DFT results

| compound | method | remark | lg(k_fwd/s⁻¹) at 200 °C | lg(k_fwd/s⁻¹) at 300 °C | lg(k_fwd/s⁻¹) at 400 °C | log10 of the reverse rate coefficient in s⁻¹ per surface site at 300 °C, for unit coverages of the reacting species | log₁₀ of the surface reaction probability per collision from the gas phase at 300 °C |
|---|---|---|---|---|---|---|---|
| dissociation of adsorbed CH2CCHC(CH2)OH into adsorbed CH2CCHC(CH2)O and an adsorbed H atom on Si-terminated PtSi(011) (axes b < a < c) | harmonic transition-state theory on r2SCAN+rVV10//rev-vdW-DF2 | the same calculation in rev-vdW-DF2 missed its lab check on barriers; the barrier may be too low, as DFT didn't follow the whole path | 8.0 | 8.5 | 8.9 | 0.8 | 0.0 |